DFT results

With PBEsol+U, we obtain for wurtzite CdO (P6<sub>3</sub>mc, #186) a frequency of the lowest Γ-point optical mode (negative values denote imaginary frequencies) of 54.57 cm⁻¹.
With MACE-MPA-0 (machine-learned potential), we obtain for rhombohedral Ba<sub>2</sub>LaSbO<sub>6</sub> (R-3, #148) a bulk elastic modulus of 116 GPa.
With PET-OMAD-S (machine-learned potential), we obtain for InAl2BP4 (P3m1) (-0.75% uniaxial strain along [0001]) a volume per atom of 19 Å³/atom.
With SCAN, we obtain for rhombohedral ordered Al<sub>1.5</sub>Ga<sub>0.5</sub>S<sub>3</sub> (R3, #146) a calculated band gap of 2.2 eV.
Calculations on tetragonal Ba<sub>3</sub>AlNbO<sub>7</sub> (I4mm, #107) with SevenNet-l3i5 (machine-learned potential) (remark: without LO-TO splitting) yield a highest phonon wavenumber at q = 0 (without LO–TO splitting) of 698 cm⁻¹.
Calculations on Li4CoZnIn2 (R3m) (-0.8% biaxial strain in the (10-10) plane) with WC yield an average DOS within approximately ±0.2 eV of the Fermi level of 0.449 states/eV per atom, an E(ε) − E(0) of 0.610 meV/atom and a half-trace of the in-plane stress tensor (compression negative) of -0.922 GPa.
Calculations on beta-Nb2N (P-31m) (-3.6% biaxial strain in the (0001) plane) with PET-OMat-S (machine-learned potential) yield an E(ε) − E(0) of 35.19 meV/atom and a half-trace of the in-plane stress tensor (compression negative) of -12.11 GPa.
Calculations on monoclinic Sc<sub>5</sub>InN<sub>6</sub> (C2/m, #12) (-0.5% isotropic strain within the (100) plane) with GGA-PBEsol yield a maximum distance from Sc to its first-shell neighbors of 2.256 Å and a lattice strain perpendicular to the (100) planes of 0.276 %.